Simulation summary

compound; space group; system; method; remark; result
WPd12; Im-3, cubic; neutral C interstitial defect, 26-atom cell; r2SCAN+SOC; -; D(E) averaged from about 0.4 eV below to about 0.4 eV above E_F 0.833 states/eV per atom
CdSbO2Cl; P2_1/m, monoclinic; (010) face, 10.0 Å film; PBEsol; -; E_vac − E_CBM 3.33 eV
MoGeO2; R-3m; -; PBEsol; -; atomic volume 11.7 Å³ per atom
In4GaAl3N8; Cm; neutral N vacancy (site 6 of 8), 32-atom cell; PBEsol; doubtful; "net spin magnetization integrated over the cell 0.230 μB; maximum local spin moment 0.023 μB"
Ti4TaAl2C3; R3m, rhombohedral; B substituting for C (site 3 of 3), 1 in 12; HSE06; doubtful: it includes the strain energy of another functional's geometry; ΔE_sub 1.48 eV
TaNb2O6; P4_2/mnm, tetragonal; (100) face, 9.8 Å film; HSE06; -; calculated smallest direct gap 1.420 eV
Ga3Al2As3Sb2; Cm, monoclinic; -; r2SCAN+rVV10; -; direction-averaged hole mass m_h (harmonic mean) 0.161 m0
IrIn2BiO8; Cmmm; (010) surface, 10.4 Å film; r2SCAN+rVV10; not the ground state; magnetic moment per atom 0.17 μB per atom
V2Al2B; Amm2, orthorhombic; -; LDA; doubtful: it includes the strain energy of another functional's geometry; mixing enthalpy with respect to Cmcm V2B3 and Cmcm V2Al3 260.2 meV/atom
YNiIn2; Cmcm, orthorhombic; -; BLYP; -; formation energy -0.35 eV per atom
Zr5Sb3P; P63/mcm; neutral P vacancy, 36-atom cell; r2SCAN+SOC; -; D(E) averaged from about 0.4 eV below to about 0.4 eV above E_F 0.527 states/eV per atom
Al4AsSb3; I-42m; Zn substituting for Al (site 1 of 2), 1 in 16; optB86b-vdW; doubtful: it includes the strain energy of another functional's geometry; ΔE_sub 0.74 eV